PBEsol gives the N_S defect in thallium vanadium sulfide [I-43m] (1-in-16 replacement) a substitution energy E_sub of 2.6 eV.
PBEsol predicts that In substituting for Mg in wurtzite MgO [P63mc] (1 in 18) has a substitution energy E_sub of 3.9 eV.
r²SCAN gives the Sb_Si defect (next to 4 Si) in ordered Si0.625Ge0.375 [P-43m] (1-in-40 replacement) a substitution energy E_sub of 1.1 eV.
r²SCAN gives the Te_Se defect (next to 1 Hg and 3 Mg) in ordered Mg0.5Hg0.5Se [R3m] (1-in-14 replacement) a substitution energy E_sub of 0.6 eV.